DFT results

amorphous SiO2 with 4.1 Si-CH3 per nm², etch step (*O)3Si(CH3) + HF(g) → (*O)3SiF + CH4(g) (HF replacing CH3), reactant-state bonds at one Si centre: r(Si–O) = 1.62/1.64/1.67 Å, r(Si–C) = 1.85 Å, cell area = 1.45 nm² by r2SCAN+rVV10 (remark: this method missed its lab check on barriers; may include the release of crowding strain; one patch of a glass that a learned potential made; one site of one small amorphous model) => E$_{a}$ from the adsorbed state 1.76 eV, apparent activation barrier relative to the separated reactants 1.32 eV, reverse activation barrier relative to the adsorbed products 3.24 eV